Calculated properties

When the (010) face of monoclinic RbScAl4CTeSe5 (Cm, monoclinic) is calculated with r2SCAN+rVV10, the specific surface energy is 0.71 J/m².
When the (30-31) face of hexagonal Ni6IrCu (P-6m2, hexagonal) is calculated with r²SCAN, the specific surface energy is 2.25 J/m².
We ran r²SCAN on the (131) face of orthorhombic BaSrGe3 (Cmcm, orthorhombic) and found that its specific surface energy is 0.52 J/m².
We ran r²SCAN on the (0001) face of trigonal Zr11NbSn6 (P-31m, trigonal) and found that its specific surface energy is 1.53 J/m².
We ran r²SCAN on the (100) surface of Rb2Cu2TeS (P21/m) and found that its specific surface energy is 0.13 J/m².
We ran r²SCAN on the (102) surface of V32N3 (P2/m) and found that its specific surface energy is 2.70 J/m².
When the (011) surface of Sc4GeS2 (Cmcm) is calculated with r²SCAN, the specific surface energy is 1.11 J/m².
We ran r2SCAN+rVV10 on the (210) face of tetragonal Mg4Sn11Te16 (P4/mmm, tetragonal) and found that its specific surface energy is 0.40 J/m².